Computed values

## VCuZnAl [P4mm]
r2SCAN meta-GGA results
average imaginary part of the interband relative permittivity (800–2500 nm): 31